Computed values

Compound & Symmetry & Method & States at the Fermi level [per eV per atom] \\
\hline
SrLa₂Ag₆ & #191 & r2SCAN meta-GGA & 0.70 \\
Mg₈RhGa₂ & #12 & r2SCAN meta-GGA & 0.30 \\
YNi₄B & #191 & r2SCAN meta-GGA & 0.38 \\
Ba2Sr2Au & P4/mmm & r2SCAN meta-GGA & 0.84 \\
CuAuTe₄ & #13 & r2SCAN+rVV10 & 0.073 \\
Ag6NbCl12 & R-3 & r2SCAN+rVV10 & 0.47 \\
YPt₂Ag & #139 & r2SCAN meta-GGA & 0.28 \\
Sr2Ru2Ga2C & C2/m & r2SCAN meta-GGA & 0.61 \\
Y₂In₂Al & #127 & r2SCAN meta-GGA & 0.44 \\
Mn2AlSi & I4/mmm & r2SCAN meta-GGA & 0.62 \\
Zn3SnSb3 & R-3 & r2SCAN+rVV10 & 0.29 \\
Ni₅SiP & #123 & r2SCAN meta-GGA & 0.60 \\
Ni3Sn-type CeAl₃ & - & r2SCAN meta-GGA & 0.80 \\
La₂Pd₄GaSi₃ & #115 & r2SCAN meta-GGA & 0.55 \\
Sn₆As₅ & #12 & r2SCAN+rVV10 & 0.37 \\
Ru₂GeSb & #26 & r2SCAN meta-GGA & 0.29 \\
La₂Pd₃Ga & #69 & r2SCAN meta-GGA & 0.62 \\
CsPdNpTe₃ & #11 & r2SCAN+rVV10 & 0.29 \\
ScMnFeB2 & I-4m2 & r2SCAN meta-GGA & 0.39 \\
TaFe₃ & #225 & r2SCAN meta-GGA & 0.58 \\
Ni₂PdGa & #123 & r2SCAN meta-GGA & 0.57 \\
Ti₂Ni₉Rh & #123 & r2SCAN meta-GGA & 0.73 \\
Ba2AuGe3 & Fmmm & r2SCAN meta-GGA & 0.14 \\
Hg₃GaBr & #5 & r2SCAN+rVV10 & 0.21 \\